Calculated properties

Q: What does PBEsol give for La3Pd2Sn4 (C2/m) (remark: without LO-TO splitting)?
A: The maximum zone-center phonon frequency (no LO-TO splitting) is 181 cm-1.

Task: estimate the PBEsol result for CrIr2Rh (I4/mmm) (remark: without LO-TO splitting).
Answer: maximum zone-center phonon frequency (no LO-TO splitting) 256 cm-1

Task: estimate the PBEsol result for ScCo6Ge4Si2 (P6/mmm) (remark: without LO-TO splitting).
Answer: maximum zone-center phonon frequency (no LO-TO splitting) 435 cm-1

Q: What does PET-OMAD-S (machine-learned potential) give for Nb4C2SiGe (P-6m2) (remark: without LO-TO splitting)?
A: The maximum zone-center phonon frequency (no LO-TO splitting) is 614 cm-1.